[HSE] Pb3SnS3Se(11-20) in R3m, 4.2 Å thick layer: calculated VBM–CBM gap = 2.08 eV
[GGA-PBEsol] K3Na3Bi2(11-20) in P3m1, 14.1 Å thick layer (remark: doubtful: the gap is so narrow that the bands may be crossed or inverted): calculated VBM–CBM gap = 0.04 eV
[HSE] In6AlGa3P10 in C2: calculated VBM–CBM gap = 1.85 eV
[r²SCAN] Zr4Ta2C5 in C2/m, (010) surface, 9.7 Å film: calculated VBM–CBM gap = 0.00 eV
[HISS] PtAg8 in I4/mmm: calculated VBM–CBM gap = 0.00 eV
[r²SCAN] VHf2TaC4 in R-3m, (11-20) surface, 4.7 Å film: calculated VBM–CBM gap = 0.00 eV
[HSE] NiBiO4(110) in I4_1md, 9.5 Å thick layer: calculated VBM–CBM gap = 1.35 eV
[r2SCAN+D3(BJ)] RbKSb2S4(100) in C2, 15.2 Å thick layer: calculated VBM–CBM gap = 1.95 eV
[HSE] Mn2CoZn(110) in F-43m, 8.0 Å thick layer: calculated VBM–CBM gap = 0.00 eV
[rVV10] TiMoGe in Pnma: calculated VBM–CBM gap = 0.00 eV
[HSE] In3Al2P4Sb in R3m, (11-20) surface, 6.2 Å film: calculated VBM–CBM gap = 0.96 eV
[rMGGAC] half-Heusler MgPdSb: calculated VBM–CBM gap = 0.00 eV
[HSEsol] Bi2WO6 in Aea2: calculated VBM–CBM gap = 3.01 eV
[HSE] TaNbP2 in Pc, (010) surface, 14.1 Å film: calculated VBM–CBM gap = 0.22 eV
[HISS] RuCo2GeSi2 in P4mm: calculated VBM–CBM gap = 0.00 eV
[r²SCAN] PtPdSi2 in Pmc2_1: calculated VBM–CBM gap = 0.00 eV